Calculated properties

r²SCAN predicts that BeAl2S4 in I-4 has a calculated bandgap of 3.37 eV.

r2SCAN+U gives monazite-type lanthanum chromate(V) (remark: the magnetic order is undecided) a highest magnetic moment on any atom of 0.77 μ_B, a spontaneous magnetization of 0.14 T and an energy of the lowest non-ferromagnetic order relative to the ferromagnetic state of 2 meV per magnetic atom.